DFT results

Pb2CdS3 in Immm; DFT-r2SCAN; volume: 24.5 Å³/atom
Al5NP4 in Imm2; PET-MAD-S 1.6 (machine-learned potential); volume: 18.1 Å³/atom